Calculated properties

At the MACE-MPA-0 (machine-learned potential) level, a Cl substitutional on N (Cl(N)) (next to 2 Hf, 2 Ta and 2 Zr) in Ta2Zr3HfN6 (space group Cm) (1 in 18) shows a substitution energy of 4.16 eV.
According to optPBE-vdW, a Ga substitutional on Si (Ga(Si)) (site 2 of 3) in β′-Mg9Si5 (1 in 10) has a density of states within about 0.4 eV of the Fermi energy of 0.216 states/eV per atom.
At the PBEsol level, the (010) surface of wolframite-type MgMoO4 (space group P2/c) (11.4 Å film) shows a surface formation energy of 0.52 J/m².
At the r2SCAN level, La2Ru3Co (space group R-3m) shows a lattice parameter a of 5.392 angstrom and a c-axis lattice parameter of 13.16 angstrom.
At the MS-PBEl level, La4SbP2Se (space group P2/m) shows a density of states within about 0.4 eV of the Fermi energy of 0.305 states/eV per atom.
At the r²SCAN+rVV10 level, Mo4Ta5Hf (space group P4/mmm) shows a density of states within about 0.2 eV of the Fermi energy of 0.882 states/eV per atom.
At the HSE06 level, a Cu substitutional on Ti (Cu(Ti)) in L12 Rh3Ti (1 in 8) shows a density of states within about 0.4 eV of the Fermi energy of 0.628 states/eV per atom.
At the PBEsol level, GaCoV2 (space group P4/mmm) shows a density of states within about 0.4 eV of the Fermi energy of 1.099 states/eV per atom.
According to r2SCAN, a neutral P vacancy (V(P)) in BSiPN4 (space group R3) (49-atom cell) has an average nearest-neighbor outward relaxation at the defect site of -0.502 angstrom and a displacement d_max of the most displaced host atom of 1.753 angstrom.
At the optB88-vdW level, the (10-11) surface of Co3Cu2 (space group R-3m) (6.4 Å film) (remark: doubtful: it includes the strain energy of another functional's geometry) shows a surface formation energy of 2.47 J/m².
According to r²SCAN+D3(BJ), a neutral Ga vacancy (V(Ga)) (site 6 of 7) in Ga7P6Sb (space group R3m) (42-atom cell) has a theoretical largest spacing between adjacent energy levels near the Fermi level of 0.525 eV and a theoretical occupied-unoccupied gap of 0.000 eV.
At the PBEsol level, the (11-20) surface of TlAsTe2 (space group R3m) (6.2 Å film) shows a conduction band minimum below the vacuum level of 4.19 eV.
According to r2SCAN, In4Au4Ag7Ni (space group P-43m) (remark: doubtful: the cell and its end members may not have kept one structure) has an energy of mixing ΔE_mix (reference states: Ni2AuIn and Ag2AuIn, both in space group Fm-3m) of 16.89 meV/atom.
At the PET-OMat-S (machine-learned potential) level, a neutral Cl vacancy in KCu2BiCl6 (space group P-1) (30-atom cell, from the pure elements) shows a defect formation energy of 2.89 eV.
According to r2SCAN, the (0001) surface of FeCo3Ni3 (space group P63/m) (10.0 Å film) has a magnetic moment per atom of 1.50 μ_B/atom.
According to r2SCAN, a neutral Te vacancy (V(Te)) in Sc8As3Te3Se (space group R-3m) (30-atom cell) has a density of states within about 0.4 eV of the Fermi energy of 0.566 states/eV per atom.
At the LDA level, a neutral Mn vacancy (V(Mn)) in MnCsF4 (space group P4/n) (24-atom cell) shows a M_tot per cell of 11 μB and a highest spin magnetic moment among all atomic sites of 3.770 μB.
According to MACE-MPA-0 (machine-learned potential), a neutral Ti vacancy (V(Ti)) (site 1 of 2) in NbTiC (space group R3m) (24-atom cell, from the pure elements) has a defect formation energy of 4.15 eV.
According to B1WC, KSrBi (space group P4/nmm) has a volume per atom of 44.8 A^3/atom.
According to r2SCAN, FeCo4Ir7 (space group P2/m) has an average distance from Fe to its 12 nearest neighbors of 2.627 angstrom and an average distance from Co to its 12 nearest neighbors of 2.626 angstrom.
At the r²SCAN+SOC level, a neutral Ge antisite on the Ir site (Ge(Ir)) (site 2 of 3) in Ir4Y2GeSi3 (space group P-4m2) (30-atom cell, from the pure elements) (remark: doubtful: it includes the strain energy of another functional's geometry) shows a defect formation energy of 2.55 eV.
According to r2SCAN, a neutral Zn vacancy (site 1 of 3) in LaZn4 (space group Cmcm) (30-atom cell) has an average nearest-neighbor outward relaxation at the defect site of -0.024 angstrom and a displacement d_max of the most displaced host atom of 0.100 angstrom.
At the r²SCAN+SOC level, a (100) slab of Pb2Pd (about 14 Å thick, with Ge for the outermost Pb) (remark: doubtful) shows a density of states within about 0.2 eV of the Fermi energy of 0.598 states/eV per atom.
At the r²SCAN-L level, the (100) surface of MgZrRh (space group P4/nmm) (13.0 Å film) shows a work function φ of 3.87 eV.
According to r2SCAN, an Al substitutional on In (Al(In)) (11-fold site) in In5PtZr (space group P4/mmm) (1 in 20) has a lattice parameter a of 4.613 angstrom, a c-axis lattice parameter of 7.231 angstrom, an avg. dopant–NN distance (11 neighbors) of 3.036 angstrom and a ΔV/V (per-atom volumes) of -0.982 %.
At the SevenNet-0 (machine-learned potential) level, In3AlFe6Si6 (space group P1) shows a VRH shear modulus G of 37.60 GPa, an E_Hill of 104.2 GPa, a highest Γ-point phonon frequency of the simulation cell of 442.4 cm^-1, an energy of mixing ΔE_mix (reference states: Fe3Al2Si3 and Fe3In2Si3, both in space group P-1) of 2.638 meV/atom, a Poisson's ratio (Voigt–Reuss–Hill average) of 0.385 and a polycrystalline longitudinal sound velocity of 5.483 km s⁻¹.
At the r2SCAN level, a neutral Mg antisite on the Ga site (Mg(Ga)) in AlGaMgO4 (space group Cm) (28-atom cell) shows a theoretical largest spacing between adjacent energy levels near the Fermi level of 4.539 eV and a theoretical occupied-unoccupied gap of 0.000 eV.
At the PBEsol level, a (111) slab of Pt3Co (about 11 Å thick, with Zn for the outermost Co) shows a work function φ of 5.38 eV.
According to r²SCAN+D3(BJ), a nanosheet of GeAs2 (space group Pbam) (1 layer) has an avg. NN distance r_NN of 2.444 angstrom, a geometric thickness (center to center of the outermost atoms) of 6.003 angstrom, a lattice parameter a of 3.709 angstrom and a b lattice parameter of 10.49 angstrom.
According to HSE06, a neutral Ta vacancy (V(Ta)) in RhTa2C (space group R-3m) (28-atom cell) has a density of states within about 0.4 eV of the Fermi energy of 0.408 states/eV per atom.
According to DD-RSH-CAM, a Bi substitutional on Te (Bi(Te)) (site 2 of 2) in TaTe2H (space group R3m) (1 in 32) has a theoretical largest spacing between adjacent energy levels near the Fermi level of 1.004 eV, a M_tot per cell of 1 μB and a highest spin magnetic moment among all atomic sites of 0.170 μB.
At the PBEsol level, the (110) surface of Pt2Ni3 (space group I4/mmm) (3.8 Å film) shows a magnetic moment per atom of 0.56 μ_B/atom.